compound, symmetry, case, method, remark, work function [eV]
Ga₂PdY₂, #12, "(010) facet, 4.3 Å film", r2SCAN, -, 3.5
Ca3Ga4Al2, C2/m, "(010) surface, 8.8 Å film", r2SCAN, -, 3.9
Zn₄Au₂Zr₃, #12, "(001) facet, 14.0 Å film", HISS, -, 4.3
Hf2AlC MAX phase, P63/mmc, "(11-20) surface, 6.5 Å film", r2SCAN, -, 3.3
Ti₂CO, #141, "(110) facet, 7.5 Å film", SCAN+rVV10, -, 3.2
NbZr₃S₈, #166, "atomically thin sheet, 2 layers", rVV10, -, 5.6
Pd₂V, -, "(100) slab, about 12 Å thick, with Ni for the outermost Pd", PBEsol, -, 4.5
MgV5Ru6, -, "(001) film, about 13 Å thick ({110} on the underlying cubic axes), with Os for the outermost Ru", rev-vdW-DF2, -, 5.2
CaBa₅, #189, "(101̄0) facet, 6.4 Å film", HSE06, "doubtful: the cells may differ in a second way, such as a distortion that only some of them made, so their differences needn't come from the stated change", 2.4
plutonium, #70, "(010) facet, 4.1 Å film", HSE06, -, 3.3
Ag₅ZrMg₄, #123, "(110) facet, 6.8 Å film", LDA, -, 4.1
VScSb, -, "(001) slab, about 13 Å thick (on the ordered crystal's own axes), with Hf for the outermost Sc", PBEsol, -, 4.2
MgCo2B2, I4/mmm, "(100) surface, 6.9 Å film", LDA, -, 4.7
CoNi3, P-6m2, "(11-20) surface, 6.1 Å film", PBEsol, -, 4.6
Ga₂AuPd₂, #127, "(100) facet, 10.7 Å film", r2SCAN, -, 4.8
V2Sn, I4/mmm, "(100) surface, 6.5 Å film", PBEsol, -, 3.9
RuMnLaP₂, #119, "(100) facet, 10.0 Å film", PBEsol, -, 4.0
YHfPt4Ga2, P-6m2, "(11-20) surface, 6.4 Å film", r2SCAN, -, 4.2
BiAu₂Y₂, #127, "(100) facet, 7.9 Å film", HSE06, -, 3.7
AlAu₆La₂, #164, "(112̄0) facet, 9.4 Å film", WC, -, 4.1
V2Al3, -, "(100) film, about 9 Å thick ({310} on the underlying cubic axes), with In for the outermost Al", MS0, -, 4.1
PdScY, #62, "(001) facet, 16.6 Å film", r2SCAN, -, 2.8
BiZr₂O₂, #139, "(101) facet, 3.5 Å film", r2SCAN, -, 3.1
V2MoAu, P4/mmm, "(110) surface, 11.0 Å film", WC, -, 4.7
CdNaAs, #62, "(001) facet, 16.0 Å film", SG4, -, 3.1
Cu₃Ag₂, #166, "(101̄1) facet, 9.4 Å film", SCAN+rVV10, -, 4.4
ZrSc₄Mg, #123, "(110) facet, 11.3 Å film", WC, -, 2.5
Ru₂GdB₂, #70, "(001) facet, 9.7 Å film", r2SCAN, -, 3.5
Zr5In, Cmmm, "(010) surface, 6.8 Å film", PBEsol, -, 4.0
AlCo₂Ge₂, -, "(0001) slab, about 9 Å thick (on the ordered crystal's own axes), with Si for the outermost Ge", PBEsol, -, 5.0
PtCoFe₂, #119, "(100) facet, 5.4 Å film", HSE06, -, 4.3
Pd₆Ca₂Sb₃, #189, "(101̄0) facet, 13.2 Å film", r2SCAN, -, 4.0